First-principles data

Compound, Symmetry, System, Method, Remark, Substitutional energy [eV]
monoclinic potassium metatantalate (KTaO3), #15, "substitutional Ca impurity at the K site, 1/8 substitution", r²SCAN, -, -0.90
wurtzite-stannite Cu2MgSiSe4, -, "substitutional In impurity at the Si site, 1/4 substitution", GGA-PBEsol, -, 0.31
InTi2N MAX phase, -, "substitutional Sn impurity at the In site, 1/8 substitution", HSE, -, 0.07
Ti4Ir7Si6, Im-3m, "Ta substituting for Ti, 1 in 8", r²SCAN, -, 1.46
RhPt5, P4/mmm, "Cu substituting for Pt (site 3 of 3), 1 in 45", r²SCAN, -, -0.32
cubic NiNb3, #223, "substitutional Cu impurity at the Ni site, 1/8 substitution", GGA-PBEsol, -, 0.55
Sr2Pd3AuGa4, P-4m2, "Zn substituting for Ga (site 1 of 3), 1 in 16", r²SCAN+rVV10, -, 0.36
Ti2AlC MAX phase, P63/mmc, "Pt substituting for Al, 1 in 8", optB88-vdW, doubtful: it includes the strain energy of another functional's geometry, -0.25
UN2, Fm-3m, "C substituting for N, 1 in 32", HSE, -, 3.95
cubic Bi2Pt3Se2, #199, "substitutional Br impurity at the Se site, 1/8 substitution", HSE, -, 0.83
monoclinic AuCrSe4, #10, "substitutional Ta impurity at the Cr site, 1/4 substitution", r²SCAN+rVV10, doubtful: it includes the strain energy of another functional's geometry, 0.52
orthorhombic GaVMgO4, #74, "substitutional Ni impurity at the vanadium site, 1/4 substitution", GGA-PBEsol, -, 2.92